DFT results

berlinite AlPO4, [0001]–[11-20] shear strain: +6.75% by HSE06@PBE => calculated smallest direct gap 7.466 eV